Calculated properties

Formula; Space group; Case; Method; Remark; Formation energy [eV]
ZnMgO₂; R-3m; neutral O vacancy (V(O)), 28-atom cell, from the pure elements; GGA-PBE; -; 4.90
AlInO₃; P1; neutral In-on-Al antisite defect (In(Al)) (6-fold site), 30-atom cell, from the pure elements; PET-OMat-S (machine-learned potential); -; 3.46
Sn₃Ge₆Si; Cm; neutral Sn vacancy (V(Sn)) (site 2 of 3), 30-atom cell, from the pure elements; GGA-PBE; -; 1.79
copper; -; neutral interstitial H atom (Hᵢ), 27-atom cell, from the pure elements; GGA-PBEsol; -; 0.33
Sn2SSe; Pmn21; neutral Se vacancy, 32-atom cell, from the pure elements; LDA; doubtful: it includes the strain energy of another functional's geometry; 2.45
AlGaSc₂O₆; R3; neutral Ga-on-Sc antisite defect (Ga(Sc)) (site 1 of 2), 40-atom cell, from the pure elements; r²SCAN; doubtful: it includes the strain energy of another functional's geometry; 4.18
LiHg3; P63/mmc; neutral H interstitial, under +1.2% of biaxial strain in the (0001) plane, 24-atom cell, Hg-rich; PBE+D3; doubtful: it includes the strain energy of another functional's geometry; 1.39
Ge₂Si; I-4m2; neutral Ge vacancy (V(Ge)) (next to 4 Si), 30-atom cell, Si-rich; PET-OMAD-S (machine-learned potential); -; 3.10
In6AsSb5; P3m1; neutral In vacancy (site 1 of 6), 36-atom cell, from the pure elements; GGA-PBEsol; -; 2.07
rock-salt magnesium sulfide; Fm-3m; neutral interstitial Cu atom (Cuᵢ), 32-atom cell, Mg-rich; GGA-PBEsol; doubtful; 3.13
Al4As3P; P-43m; neutral Al vacancy, 32-atom cell, from the pure elements; MACE-MPA-0 (machine-learned potential); -; 3.50
hafnium silicate; I4₁/amd; neutral Si vacancy (V(Si)), 36-atom cell, from the pure elements; LDA; doubtful: it includes the strain energy of another functional's geometry; 15.63
In₂PAs; R3m; neutral P vacancy (V(P)), under +3% of biaxial strain in the (0001) plane ({111} on the underlying cubic axes), 28-atom cell, from the pure elements; GGA-PBE; -; 2.31
W₄Ta₃; R3; neutral W-on-Ta antisite defect (W(Ta)), 35-atom cell, W-rich; optB88-vdW; doubtful: it includes the strain energy of another functional's geometry; -0.34
theta-Ga₂Cu; P4/mmm; neutral Ga vacancy (V(Ga)), 24-atom cell, Cu-rich; r²SCAN; -; 0.97
AlGa₇As₈; Pm; neutral As vacancy (V(As)) (site 6 of 6), 32-atom cell, from the pure elements; LDA; doubtful: it includes the strain energy of another functional's geometry; 3.46